First-principles data

LDA gives TiMo₃ (P4/mmm) a V/N of 15.0 Å³/atom.
PBEsol gives Zn₃BiI₃ (Pm) (remark: without LO-TO splitting) a maximum zone-center phonon frequency (no LO-TO splitting) of 213 cm⁻¹.
TM gives TiCu4Al (Cmmm) (remark: doubtful: it includes the strain energy of another functional's geometry) a ΔEf of -0.20 eV/atom.
PBEsol predicts that ordered Na₀.₂₅Li₀.₇₅CuS (C2/m) has a polycrystalline P-wave velocity of 4.548 km/s, an isotropic aggregate VS of 2.202 km/s and a θD from elastic constants of 297.6 K.
PET-MAD-S 1.6 (machine-learned potential) gives RaPtBr6 (R-3m) a stiffness matrix element C44 of 15.66 GPa, a Poisson's ratio (Voigt–Reuss–Hill average) of 0.286, a polycrystalline P-wave velocity of 2.472 km/s, an isotropic aggregate VS of 1.354 km/s and a θD from elastic constants of 140.8 K.
LDA predicts that Fe₂Co₄NiPtB₄ (Amm2) has a density of states within about 0.4 eV of the Fermi energy of 0.974 states/eV per atom, a spin polarisation in the vicinity of the Fermi level of -45.50 % and a maximum spin magnetic moment on a single atom of 2.105 μB.
LDA gives ScHfIr₂ (I4/mmm) (remark: doubtful: it includes the strain energy of another functional's geometry) a ΔEf of -0.94 eV/atom.
HSE06 gives WTi2Si6 (C222) (on the lattice of WMo2Si6) a density of states within about 0.2 eV of the Fermi energy of 0.206 states/eV per atom.
PBEsol predicts that ordered Cs₁.₅Na₀.₅WO₄ (P-3m1) has a V/N of 20.2 Å³/atom.
HSE06 predicts that Cd₂HgSeTe₂ (Cm) (+2.25% shear strain between [001] and [010]) has a theoretical energy band gap of 0.82 eV.
PET-OMat-S (machine-learned potential) predicts that ScNi₂P₂ (P-3m1) (remark: without LO-TO splitting) has a maximum zone-center phonon frequency (no LO-TO splitting) of 373 cm⁻¹.
r²SCAN gives EuIrCuZn (R3m) a stiffness matrix element C12 of 77.17 GPa, a stiffness matrix element C13 of 24.82 GPa, a stiffness matrix element C33 of 100.2 GPa, a stiffness matrix element C44 of 17.70 GPa, a maximum spin magnetic moment on a single atom of 6.760 μB and a Poisson's ratio (Voigt–Reuss–Hill average) of 0.305.